crystal, symmetry, method, remark, formation enthalpy [eV atom⁻¹]
BaPd3Au2, P6/mmm, r2SCAN, -, -0.53
NaBaTeF, P4/nmm, N12, -, -2.17
Cd₃Zn₂Se₂S₂Te, "Imm2, #44", SevenNet-l3i5 (machine-learned potential), -, -0.62
CaAlLaAg, "P4mm, #99", PBEsol, -, -0.27
TiIrAgAl₆, "P4mm, #99", LDA, doubtful: it includes the strain energy of another functional's geometry, -0.17
YSc₅Se₃S₃, "Cm, #8", HSE06, -, -1.95
Ba₂MgCrO₆, "Fm-3m, #225", r2SCAN, -, -2.58
La₂CdCuSi₂, "P-6m2, #187", HSE06, -, -0.60
InSi₅, "P4/mmm, #123", PBEsol, -, 0.34
SnPb3F4Br4, Cm, SOGGA, doubtful: it includes the strain energy of another functional's geometry, -1.62
Y₄CS₂, "Cmmm, #65", SevenNet-l3i5 (machine-learned potential), -, -1.28
Hf₂PtSe₆, "P-3m1, #164", rVV10, -, -0.96
Cd4Hg2S3Te2Se, Cm, vdW-DF3-opt1, -, -0.38
Ta₃B₄, "Immm, #71", LDA, doubtful: it includes the strain energy of another functional's geometry, -0.81
Cd2HgZnS4, P-4m2, AM05, doubtful: it includes the strain energy of another functional's geometry, -0.50
Sn3STe2, Cm, r2SCAN, -, -0.30
Ti₂Al₃, "Fdd2, #43", PET-OMAD-S (machine-learned potential), -, -0.37
Hf2V2CN3, P4/mmm, PBEsol, -, -1.25
WTiSe₃Te, "P3m1, #156", vdW-DF3-opt2, -, -0.64
TiNb₅Fe₄Pd₂, "I4/mmm, #139", GAM, -, 0.08
Mg₃Zr₂TiN₆, "C2/m, #12", BLYP, -, -1.39
In₅NP₄, "R3m, #160", rSCAN, doubtful: it includes the strain energy of another functional's geometry, -0.21
SnSi₉, "R3m, #160", r2SCAN, -, 0.07
TaGaF₆, "Fm-3m, #225", PBEsol, -, -2.85
InGa₃N₂As₂, "R3m, #160", PBEsol, -, 0.05
La2NiSb, Amm2, MACE-MPA-0 (machine-learned potential), -, -0.70
NaAgTe, "P4/nmm, #129", PBEsol, -, -0.52
Hf3Sc3Ru4Ga2, I4/mmm, optB88-vdW, doubtful: it includes the strain energy of another functional's geometry, -0.72
MgSnPAs, "I2₁2₁2₁, #24", LDA, -, -0.29
Ir4Pt2NiRhAl4, I4mm, LDA, -, -0.56
Ba₂AuCu, "R3m, #160", r2SCAN+SOC, doubtful: it includes the strain energy of another functional's geometry, -0.41
CuSi₂P₃, "Imm2, #44", SCAN, doubtful: it includes the strain energy of another functional's geometry, -0.27